{"compound": "Ba2MnTe3", "space_group": "Pnma", "method": "r2SCAN+rVV10", "elastic constant C44 [GPa]": 18.3, "elastic constant C55 [GPa]": 19.0, "elastic constant C66 [GPa]": 24.1}
{"compound": "Ra3Gd2MoO9", "space_group": "P-3m1", "method": "r²SCAN", "O 2p electron count per atom (filled states)": 5.0, "mean energy of the filled oxygen 2p states measured from the valence band edge [eV]": -1.99}
{"compound": "ZnV2Te2O10", "space_group": "P-1", "method": "r²SCAN", "nearest-neighbour bond length d(V–O) [Å]": 1.64, "nearest-neighbour bond length d(Te–O) [Å]": 1.90, "nearest-neighbour bond length d(Zn–O) [Å]": 2.02}
{"compound": "AgCu2AsS4", "space_group": "I-42m", "method": "r²SCAN", "effective mass of electrons [m0]": 0.17}
{"compound": "CuTiVS4", "space_group": "Pmma", "method": "r²SCAN", "calculated band gap E_g [eV]": 0.00}
{"compound": "TlPmCdCl6", "space_group": "P-31c", "method": "r2SCAN+rVV10", "electron effective mass m_n* (density of states) [m0]": 0.86, "effective density of states in the conduction band at 300 K [cm⁻³]": 2e+19, "energy difference between the first and second conduction bands [eV]": 0.07, "hole mass [m0]": 1.4, "hole DOS effective mass [m0]": 2.1, "300 K effective density of valence-band states N_V [cm⁻³]": 7.6e+19}
{"compound": "Ba2Ca3Rh2", "space_group": "C2/m", "method": "r²SCAN", "energy width ΔE of the hyperbolic window [eV]": 0.00, "mean imaginary dielectric constant ε₂ due to interband transitions at wavelengths of 800 to 2500 nm": 23}
{"compound": "Rb2BeGeBr6", "space_group": "R3", "method": "r2SCAN+rVV10 shifted to the HSE06 gap", "n(0)": 1.83, "ε_inf": 3.36, "refractive index at 589 nm": 1.89, "optical anisotropy Δn in the long-wavelength limit": 0.067, "optical birefringence at 589 nm": 0.073, "Abbe number": 21}
{"compound": "Ti3VN", "space_group": "Pm-3m", "method": "r²SCAN", "magnetic moment per atom [Bohr magnetons per atom]": 0.00}
{"compound": "LaOSe", "space_group": "Cmce", "method": "HSE", "calculated band gap E_g [eV]": 1.39}
{"compound": "CaGe3S4", "space_group": "Pm", "method": "r2SCAN+rVV10", "electron effective mass m_n* (density of states) [m0]": 0.50, "effective density of states in the conduction band at 300 K [cm⁻³]": 8.9e+18, "energy difference between the first and second conduction bands [eV]": 0.53, "hole mass [m0]": 0.54, "hole DOS effective mass [m0]": 0.99, "300 K effective density of valence-band states N_V [cm⁻³]": 2.5e+19}
{"compound": "RbCdSbBr6", "space_group": "P312", "method": "HSE", "calculated minimum direct energy gap [eV]": 3.69, "calculated band gap with SOC [eV]": 3.39, "calculated minimum direct band gap with spin-orbit coupling [eV]": 3.39}